## barium platinum gallium antimonide Ba2Pt4GaSb3 (P-4m2, #115)
r2SCAN meta-GGA results
ω_p: 4.18 eV
v_F,rms: 5.35 ×10⁵ m/s
bulk resistivity × electron mean free path: 16.5 ×10⁻¹⁶ Ω m²
minimum plasma frequency: 3.22 eV
largest principal value of ω_p: 4.59 eV
ρ_0λ along the best axis: 13.1 ×10⁻¹⁶ Ω m²

## cesium potassium indium chloride CsK2InCl6 (R3, #146)
r²SCAN+rVV10 results
E_hull: 67 meV per atom
E_coh: 3.28 eV/atom
ρ: 2.67 g/cm3

## lanthanum yttrium selenide La5Y3Se8 (R-3m, #166)
r²SCAN+rVV10 results
nearest-neighbour bond length d(Y–Se): 2.90 angstrom
nearest-neighbour bond length d(La–Se): 2.98 angstrom

## AgSbSO2F6 (P2_1/c, #14)
r2SCAN meta-GGA results
single-crystal elastic constant C44: 9.5 GPa
single-crystal elastic constant C55: 4.5 GPa
single-crystal elastic constant C66: -0.1 GPa
single-crystal elastic constant C15: 0.7 GPa
single-crystal elastic constant C25: 0.1 GPa
single-crystal elastic constant C35: 0.1 GPa

## Ba2RhNpS6 (C2/m)
r2SCAN meta-GGA results
⟨V_Bader⟩(Ba): 26.9 Å³
⟨V_Bader⟩(Rh): 13.8 Å³
⟨V_Bader⟩(Np): 17.6 Å³
⟨V_Bader⟩(S): 26.5 Å³

## Na4Cr2O8·3H2O (Fdd2)
r²SCAN shifted to the HSE06 gap results
n(0): 1.79
high-frequency dielectric constant: 3.20
real part of the complex refractive index at 589 nm: 1.84
birefringence Δn at long wavelengths: 0.018
optical birefringence at 589 nm: 0.021
V-number: 20

## Sm3InS6 (Pnnm)
r²SCAN shifted to the HSE06 gap results
n(0): 2.67
high-frequency dielectric constant: 7.11
real part of the complex refractive index at 589 nm: 2.91
birefringence Δn at long wavelengths: 0.068
optical birefringence at 589 nm: 0.137
direct optical absorption onset E_onset at 1 μm⁻¹: 2.33 eV

## strontium lanthanum germanide SrLa3Ge8 (P-4m2, #115)
r2SCAN meta-GGA results
single-crystal elastic constant C11: 84.0 GPa
single-crystal elastic constant C12: 37.1 GPa
single-crystal elastic constant C13: 63.1 GPa
single-crystal elastic constant C33: 62.0 GPa
single-crystal elastic constant C44: 15.6 GPa
single-crystal elastic constant C66: 31.9 GPa

## Ag4Au7Ga (P-1)
r2SCAN meta-GGA results
⟨V_Bader⟩(Ag): 17.1 Å³
⟨V_Bader⟩(Au): 19.7 Å³
⟨V_Bader⟩(Ga): 15.7 Å³

## Zr4Co3Ir intermetallic (Pmmm, #47)
r2SCAN meta-GGA results
bulk resistivity times mean free path along the axis where the product is largest: 18.8 ×10⁻¹⁶ Ω m²
spin polarisation of the current: 26 %

## lanthanum aluminum antimonide La2AlSb4 (P-4m2, #115)
r²SCAN+rVV10 results
N(E_F) with SOC: 0.26 per eV per atom

## MgRuPtGa (F-43m)
r2SCAN meta-GGA results
formation energy from the elements: -0.55 eV/atom

## C10H3Br2Cl2IN2 (P1, #1)
r²SCAN+rVV10 shifted to the HSE06 gap results
RI at 589 nm (almost normal to the bc plane): 1.86
refractive index at 589 nm for light polarized at 7° to b: 1.98
refractive index n for 589 nm light polarised at 4° to the c axis: 2.02

## lanthanum ruthenium selenide La4RuSe3 (P2/c, #13)
r²SCAN+rVV10 results
main component V_zz of the EFG tensor at Ru: -11.9 ×10²¹ V/m²
asymmetry parameter of the electric field gradient at Ru: 0.00
Ru quadrupolar coupling magnitude: 133 MHz
max. NQR freq. (Ru): 39.9 MHz

## Pd12Cu3Ag intermetallic (P4/mmm, #123)
r2SCAN meta-GGA results
interband part of Im ε(ω) at a photon energy of 3 eV: 9.6
interband part of Im ε(ω) at a photon energy of 5 eV: 5.3

## CsRbGeOSeS (C2/m, #12)
r²SCAN+rVV10 results
m_e* (4° from [100]): 0.32 m0
electron effective mass along a direction 4° from the reciprocal axis c*: 0.41 m0
electron effective mass along b: 0.67 m0

## thallium barium tin sulfide Tl2BaSn2S4 (C2/m, #12)
r²SCAN+rVV10 results
electron band mass: 0.32 m0

## La11Ni4In9 intermetallic (Cmmm, #65)
r2SCAN meta-GGA results
atomic volume: 27.2 A^3/atom

## TlIn4S5Br (P2_1/m, #11)
r2SCAN meta-GGA results
occupation n_3p per S atom: 4.6
occupied S 3p band center relative to the valence band maximum: -2.40 eV
occupation n_4p per Br atom: 5.3
occupied Br 4p band center relative to the valence band maximum: -2.53 eV

## strontium copper aluminum silicide Sr2Cu4AlSi (P-3m1, #164)
r2SCAN meta-GGA results
formation energy from the elements: -0.28 eV/atom

## C14H14Cl2CuN2 (P-1, #2)
HSE06 hybrid DFT results
calculated band gap: 2.41 eV

## indium neptunium fluoride InNp2F8 (C2/m, #12)
r²SCAN+U results
atomic volume: 15.9 A^3/atom

## C30H22Cl2N2O4Pt (P-1, #2)
r²SCAN+rVV10 shifted to the HSE06 gap results
refractive index n for 589 nm light polarised at 51° to the c axis: 1.61
refractive index n for 589 nm light polarised at 40° to the c axis: 1.99
index of refraction at 48° to the a-axis for a wavelength of 589 nm: 2.08

## CaGaSn intermetallic (P3m1, #156)
r2SCAN meta-GGA results
450 nm reflectance: 46 %
550 nm reflectance: 45 %
633 nm reflectance: 51 %
650 nm reflectance: 52 %

## ZrNi3Si2 (P6/mmm)
r2SCAN meta-GGA results
magnetization M: 0.28 Bohr magnetons per atom

## yttrium tin bismuth selenide Y4SnBiSe2 (P2/m, #10)
r²SCAN+rVV10 results
L*: 67
redness (a*): -1
yellowness (b*): -2
chroma C*: 2

## rubidium thallium silver fluoride RbTlAgF6 (C2, #5)
r2SCAN meta-GGA results
effective density of states at the valence band edge at 300 K: 9.8e+20 cm^-3
energy separation to the next valence band of the same spin: 0.24 eV
energy offset to the valence-band maximum of the other spin channel: 0.08 eV

## CrO2 (Pnma)
r²SCAN+U results
ω_p: 1.01 eV
v_F,rms: 1.75 ×10⁵ m/s
bulk resistivity × electron mean free path: 88.8 ×10⁻¹⁶ Ω m²
minimum plasma frequency: 0.91 eV
largest principal value of ω_p: 1.15 eV
ρ_0λ along the best axis: 75.9 ×10⁻¹⁶ Ω m²
measured: CrO2 (rutile, P42/mnm): plasma energy 2 eV (film, approximate, decoupled (unscreened) plasma energy, optical reflectivity)

## hafnium iridium boride Hf3Ir5B2 (P4/mbm, #127)
r2SCAN meta-GGA results
average interband dielectric loss factor ε″ over the 800–2500 nm band: 6.9

## tantalum chromium germanide Ta2Cr3Ge (R-3m, #166)
r2SCAN meta-GGA results
occupation n_5d per Ta atom: 4.0
barycentre of the filled part of the Ta 5d band referenced to the Fermi energy: -2.31 eV
occupation n_3d per Cr atom: 5.2
barycentre of the filled part of the Cr 3d band referenced to the Fermi energy: -2.10 eV
occupation n_4s per Ge atom: 1.2
barycentre of the filled part of the Ge 4s band referenced to the Fermi energy: -10.24 eV

## Zr2AuGe2 (P4/mbm)
r2SCAN meta-GGA results
N(E_F) with SOC: 0.34 per eV per atom

## Pd8In2Se (P4/mmm)
r2SCAN meta-GGA results
⟨V_Bader⟩(Pd): 16.7 Å³
⟨V_Bader⟩(In): 14.6 Å³
⟨V_Bader⟩(Se): 16.3 Å³